rh-In2O3, (0001) facet, 14.6 Å slab / HSE06@PBE / VBM depth below vacuum: 7.56 eV; vs lab value: In2O3 (Ia-3): ionisation energy = 8.15 eV
Sb2SSeTe in No. 160, two-dimensional (2D) nanosheet, number of layers: 2 / HSE06@PBE (remark: doubtful) / VBM depth below vacuum: 5.17 eV
SnSiO4 in No. 20, (110) facet, 10.2 Å slab / PBEsol / VBM depth below vacuum: 8.38 eV
ScCdInO4 in No. 160, (11-20) facet, 5.1 Å slab / PBE0 / VBM depth below vacuum: 6.53 eV